First-principles data

A B-for-C substitution next to a B-for-C substitution (BC–BC) in 4H-SiC (No. 186) (4H polytype, charge +1, spin 1/2, on the quasi-cubic site of C and the quasi-cubic site of C, about C1 symmetry, nucleus: C with 4 Si at 1.88 to 1.90 Å, 3.24 Å from the atom with the most spin) was studied in PBEsol on HSE06 geometries (remark: probably depends on the cell's size), where its carbon-13 contact hyperfine coupling equals 1.98 MHz, its ¹³C anisotropic hyperfine parameter b (A∥ = a + 2b) equals 3.61 MHz and its spin-up minus spin-down electron count in the atom's Voronoi cell equals 0.032 electrons.